DFT results

PBEsol on r2SCAN+rVV10 geometries gives Al-doped rutile TiO2 with 2 Al replacing Ti and 1 O vacancy per 8 formula units (lowest arrangement found, (001) film at +2% biaxial strain, space group Cm, the ideal rutile cell's axes a ≤ b) (remark: not checked against measurements) a mean Z*aa(Al) of 3.44 e, a bb component of the Born effective charge tensor averaged over Al sites of 3.44 e, a site-averaged BEC of Al along c of 3.53 e, a mean Z*aa(Ti) of 4.97 e, a bb component of the Born effective charge tensor averaged over Ti sites of 4.97 e and a site-averaged BEC of Ti along c of 6.36 e.